Calculated properties

RPBE//r2SCAN+rVV10 run on Si0.5Ge0.5(100), with OH on each dimer's Si and H on its Ge, on alternate sides of the row, after replacing 0.8 OH per nm² by F, reaction OH(surface) + 1/2 F2(g) → F(surface) + 1/2 O2(g) + 1/2 H2(g), 1.23 nm² supercell (remark: r2SCAN+rVV10 missed its lab check on metals; one random arrangement of the alloy) finished: coverage-averaged reaction energy, 0 → this coverage = -0.77 eV
rev-vdW-DF2//r2SCAN+rVV10 run on Si(111), with one H on each top Si atom, after replacing 7.8 H per nm² by F, reaction H(surface) + HF(g) → F(surface) + H2(g), 1.15 nm² cell (remark: r2SCAN+rVV10 missed its lab check on metals) finished: coverage-averaged reaction energy, 0 → this coverage = -0.93 eV, mean energy of reaction for raising the coverage from 5.2 per nm² to this value = -0.88 eV
RPBE//r2SCAN+rVV10 run on Cl adsorbed on clean Mo(100), coverage 15.2 nm⁻², reaction HCl(g) → Cl(surface) + 1/2 H2(g), 0.79 nm² supercell (remark: r2SCAN+rVV10 missed its lab check; a rebuilt layer, which a real surface needn't reach; r2SCAN+rVV10's magnetism here may be an artefact) finished: coverage-averaged reaction energy, 0 → this coverage = -0.81 eV
rev-vdW-DF2//r2SCAN+rVV10 run on O adsorbed on clean Al(110), coverage 6.7 nm⁻², reaction O(g) → O(surface), 0.90 nm² supercell (remark: r2SCAN+rVV10 missed its lab check; a rebuilt layer, which a real surface needn't reach) finished: coverage-averaged reaction energy, 0 → this coverage = -7.69 eV
r2SCAN+rVV10 run on restructured amorphous InGaZnO4 bearing OH groups, of which 0.9 per nm² have been replaced with chlorine, reaction OH(surface) + HCl(g) → Cl(surface) + H2O(g), 1.16 nm² supercell (remark: not checked against measurements; one patch of a glass that a learned potential made) finished: coverage-averaged reaction energy, 0 → this coverage = -0.89 eV
rev-vdW-DF2//r2SCAN+rVV10 run on F adsorbed on clean Cu(110), coverage 16.7 nm⁻², reaction F(g) → F(surface), 0.72 nm² supercell (remark: r2SCAN+rVV10 missed its lab check; a rebuilt layer, which a real surface needn't reach) finished: coverage-averaged reaction energy, 0 → this coverage = -3.82 eV
rev-vdW-DF2//r2SCAN+rVV10 run on (0001) face of α-quartz (SiO2), originally adsorbate-free and capped by Si-O-Si bridges, with 0.7 × 10¹⁴ O atoms/cm² each replaced by 2 F, reaction O(surface) + F2(g) → 2 F(surface) + 1/2 O2(g), 1.44 nm² supercell (remark: not checked against measurements) finished: coverage-averaged reaction energy, 0 → this coverage = -4.73 eV
RPA@PBEsol//r2SCAN+rVV10 run on H/Ge(100), coverage 9.4 H nm⁻², adsorbed on the clean p(2×2) buckled-dimer reconstruction, reaction 1/2 H2(g) → H(surface), 1.28 nm² supercell (remark: r2SCAN+rVV10 missed its lab check on metals; a rebuilt layer, which a real surface needn't reach) finished: coverage-averaged reaction energy, 0 → this coverage = -0.35 eV